Calculated properties

| Formula | Symmetry | System | Theory | Calculated band gap Eg [eV] | experiment |
|---|---|---|---|---|---|
| TiS | P-6m2 | +0.75% shear strain between [1-100] and [0001] | DFT (LDA) | 0.0 | - |
| tetragonal ordered GaAs0.25Sb0.75 | #121 | - | DFT (PBEsol) | 0.0 | GaAs0.25Sb0.75 (alloy, F-43m): band gap = 0.68 eV (polycrystal, 300 K, optical) |
| tetragonal Tl2CdZnF6 | #123 | - | MS2 | 3.7 | - |
| monoclinic LaN2 | #15 | - | HISS+SOC | 0.0 | - |
| monoclinic CdInGaSe2Te2 | #5 | at 2 GPa | hybrid DFT (HSE06) | 1.9 | - |
| tetragonal In2GaAlSb4 | #115 | - | hybrid DFT (HSE06) | 0.8 | - |
| monoclinic Rb2Li2ThO4 | #12 | under biaxial strain of +0.75% in the (010) plane | DSH | 6.8 | - |
| trigonal Bi2STeCl2 | #156 | [0001] axis strained uniaxially by +2% | MGGAC | 1.6 | - |